DFT results

SevenNet-l3i5 (machine-learned potential) gives ruthenium germanide (Ru8Ge) (I4/mmm) a shear modulus (Hill average) of 53.46 GPa, a Young's modulus (Hill average) of 151.1 GPa, an elastic constant C11 of 328.8 GPa, an elastic constant C12 of 269.4 GPa, an elastic constant C13 of 263.9 GPa and an elastic constant C33 of 354.9 GPa.